Calculated properties

BiRbS2 (R-3m, No. 166) | r2SCAN+rVV10 | magnetic moment 0.00 μB per atom
Hg4MgTe5 (I-4, No. 82) | HSE06+D3 | volume 33.1 Å³ per atom
GaLa3O6 (Cmc2_1, No. 36) | HSE06 | formation energy -3.19 eV per atom
Na4AlHfSi2O8(PO4) (Cc) | r2SCAN | density 3.78 g/cm³ | energy above competing phases 40 meV/atom | cohesive energy 5.75 eV/atom
AgP3Se6 (R3, No. 146) | r2SCAN+D4 | density 4.70 g/cm³
Ba4O6Pb (R-3c, No. 167) | r2SCAN | volume 18.7 Å³ per atom
Al2Cd3Ge3O12 garnet | r2SCAN+rVV10 | calculated band gap 3.09 eV
3R-La2Ni7(0001) | r2SCAN | surface energy 1.12 J/m²
C3La2N6 (C2/m, No. 12) | r2SCAN | elongation of the equilibrium shape 1.6 | flatness of the equilibrium shape 1.29 | share of the equilibrium shape on its main form of face 33 % | mean surface energy of the equilibrium shape 0.60 J/m² | formation energy of a 5 nm particle -0.844 eV per atom | sphericity of the equilibrium shape 0.86
NiPdGe (P4/nmm), (112) surface, no spin | r2SCAN | work function 4.72 eV
Pd7Se4 (P21212), (001) surface | r2SCAN | work function 5.10 eV
Cd2SSe(10-10) (P3m1, No. 156) | r2SCAN | surface energy 0.37 J/m²